{"formula": "isolated neutral Nb–Ta diatomic system", "case": "lowest electronic state found, relative to the separated-atom limit", "xc": "scalar-relativistic ωB97M-V", "remark": "not checked against measurements", "interaction energy (0.35 Å apart) [eV]": 10044.6, "interaction energy (0.4 Å apart) [eV]": 6886.7, "interaction energy (0.45 Å apart) [eV]": 4829.6, "interaction energy (0.5 Å apart) [eV]": 3402.0, "interaction energy (0.6 Å apart) [eV]": 1782.3, "interaction energy (0.7 Å apart) [eV]": 1010.8}
{"formula": "an isolated pair of neutral Sr and Tc atoms", "case": "lowest electronic state found, relative to the separate atoms", "xc": "scalar-relativistic ωB97M-V", "remark": "not checked against measurements", "interaction energy (0.7 Å apart) [eV]": 803.1, "interaction energy (0.8 Å apart) [eV]": 498.8, "interaction energy (0.9 Å apart) [eV]": 310.3, "interaction energy (1 Å apart) [eV]": 193.2, "interaction energy (1.1 Å apart) [eV]": 121.5, "interaction energy (1.2 Å apart) [eV]": 76.99}
{"formula": "an isolated pair of neutral I and Lu atoms", "case": "lowest electronic state found, relative to the separate atoms", "xc": "scalar-relativistic PBE0", "remark": "not checked against measurements", "interaction energy (1.5 Å apart) [eV]": 40.78, "interaction energy (1.6 Å apart) [eV]": 27.46, "interaction energy (1.8 Å apart) [eV]": 10.89, "interaction energy (2 Å apart) [eV]": 2.614, "interaction energy (2.2 Å apart) [eV]": -1.488, "interaction energy (2.4 Å apart) [eV]": -3.397}
{"formula": "isolated neutral Sn–Sn atom pair", "case": "lowest electronic state found, relative to the separated-atom limit", "xc": "scalar-relativistic ωB97M-V", "remark": "not checked against measurements", "interaction energy (0.8 Å apart) [eV]": 710.5, "interaction energy (0.9 Å apart) [eV]": 454.6, "interaction energy (1 Å apart) [eV]": 289.0, "interaction energy (1.1 Å apart) [eV]": 183.1, "interaction energy (1.2 Å apart) [eV]": 116.6, "interaction energy (1.3 Å apart) [eV]": 74.88}